DFT results

According to DFT (r2SCAN), intermetallic MgHf₂Zr₂ (Cmcm) has a density of states at the Fermi level with spin-orbit coupling of 0.68 per eV per atom and a SOC-corrected cohesive energy of 4.95 eV/atom.